Within r2SCAN+D3(BJ)-ATM+SOC, Mg₂La₄TlGaN₂ (I4/mmm) is found to have a volume per atom of 23.1 Å³ per atom.
Within MACE-MPA-0 (machine-learned potential), Li₂GaAlSe₄ (I4̄2m) is found to have a G_VRH of 18.71 GPa, a Hill Young's modulus EH of 47.82 GPa, an elastic stiffness c11 of 55.31 GPa, an elastic stiffness c12 of 36.23 GPa, an elastic stiffness c13 of 23.52 GPa and an elastic stiffness c33 of 49.30 GPa.